First-principles data

Task: estimate the TASK on r²SCAN geometries result for InGaZnO4 (space group R3m) with 6.25% Hf substitution on the In sublattice (7.7×10²⁰ cm⁻³) (crystal with Ga and Zn in separate layers, periodic array of neutral dopants, at the undoped r2SCAN lattice, site symmetry 3m, no spin-orbit coupling) (remark: not checked against measurements; another form is close in energy, and other methods may prefer it).
Answer: center of gravity of the hafnium d level in the conduction band referenced to the valence band maximum 5.80 eV, offset from the valence band maximum to the low-energy edge of the hafnium d resonance in the conduction band 5.49 eV, high-energy edge of the hafnium d level in the conduction band, measured from the top of the valence band 6.32 eV, proportion of states occupied in the conduction-band Hf d level 0.0 % and projection of the conduction-band Hf d level onto the Hf atom 44 %